{"compound": "cubic perovskite F₃KNi", "system": "Ba_{K}, with 25% barium", "method": "r²SCAN", "largest spin moment on one atom [μB]": 1.592}
{"compound": "PtSn", "system": "(10-10) film, about 7 Å thick", "method": "LDA", "work function [eV]": 4.5}
{"compound": "(001) PdSn₄ surface", "space_group": "Ccce, #68", "system": "9.6 Å thick film", "method": "PBEsol", "work function [eV]": 4.4}
{"compound": "MoSSe", "space_group": "Cm, #8", "system": "two-dimensional (2D) nanosheet, layer count 2", "method": "HSE06@PBE", "remark": "doubtful", "ionization energy [eV]": 4.9}
{"compound": "(101̄0) Ca₂F₆Pb surface", "space_group": "P3̄m1, #164", "system": "10.3 Å thick film", "method": "PBEsol", "surface energy [J/m2]": 0.6}
{"compound": "O₈Si₃Zr", "space_group": "Fmm2, #42", "method": "SevenNet-l3i5 (machine-learned potential)", "volume [Å³/atom]": 21}
{"compound": "W", "system": "slab cut parallel to the (110) plane, approximately 11 Å thick, with Ti on the outermost W sites", "method": "LDA", "density of states within about 0.2 eV of the Fermi level [states/eV per atom]": 1.359, "largest spin moment on one atom [μB]": 0.001}
{"compound": "B2 RuAl", "space_group": "Pm-3m", "system": "(110) surface, 6.4 Å film", "method": "PBEsol", "work function [eV]": 4.8}
{"compound": "GeSi₉", "space_group": "R3m, #160", "system": "Sb_{Ge}, on 1 of 4 sublattice sites", "method": "PBEsol", "remark": "doubtful", "lattice constant c [Å]": 47.26}
{"compound": "(100) Ge₂Hf₃ surface", "space_group": "P4/mbm, #127", "system": "7.1 Å thick film", "method": "PET-OMat-S (machine-learned potential)", "surface energy [J/m2]": 2.1}
{"compound": "(112̄0) HfN₂Nb surface", "space_group": "P3̄m1, #164", "system": "7.5 Å thick film", "method": "PBE", "work function [eV]": 3.5}
{"compound": "Mg4GeSiO8", "space_group": "P3m1", "system": "neutral Ge interstitial, 28-atom cell, from the pure elements", "method": "PBEsol", "defect formation energy [eV]": 4.4}